{"formula": "La2RuSe", "sg": "P4/mmm, #123", "xc": "r²SCAN", "mean atomic volume [Å³/atom]": 26.9}